First-principles data

Crystal; Space group; Method; Interband contribution to ε_2 at 0.5 eV; Interband contribution to ε_2 at 0.75 eV; Interband contribution to ε_2 at 1 eV; Interband contribution to ε_2 at 1.25 eV; Interband contribution to ε_2 at 1.5 eV; Interband contribution to ε_2 at 2 eV
tetragonal Ag₂MgBa₃; P4/mmm; r2SCAN; 38; 13; 10; 8.3; 6.6; 8.2